First-principles data

B₂Al₄P₅As (No. 156), biaxially strained by +0.75% in the (0001) plane by CHGNet 0.3.0 (machine-learned potential) (remark: without LO-TO splitting) -> highest zone-center phonon 669 cm-1